DFT results

We ran DFT (PBEsol) on the (0001) surface of Sr3AlN3 (P63/m) (13.3 Å film) and found that its mean nearest-neighbour (NN) spacing is 2.148 Å, its film thickness measured between the outermost atomic centers is 10.83 Å and its shortest interatomic distance d_min is 1.850 Å.
When a (100) slab of Ge2 Ni1 Pd1 (Pmn2₁) (3.5 Å thick film) is calculated with DFT (PBEsol), the mean nearest-neighbour (NN) spacing is 2.441 Å, the film thickness measured between the outermost atomic centers is 2.690 Å and the shortest interatomic distance d_min is 2.441 Å.
We ran DFT (PBEsol) on the (010) surface of Sb4SeTe5 (C2/m) (4.2 Å film) and found that its mean nearest-neighbour (NN) spacing is 2.720 Å, its film thickness measured between the outermost atomic centers is 3.870 Å and its shortest interatomic distance d_min is 2.615 Å.
We ran DFT (PBEsol) on the (010) surface of SrScSn2Si2 (Amm2) (6.4 Å film) and found that its mean nearest-neighbour (NN) spacing is 2.830 Å, its film thickness measured between the outermost atomic centers is 4.912 Å and its shortest interatomic distance d_min is 2.732 Å.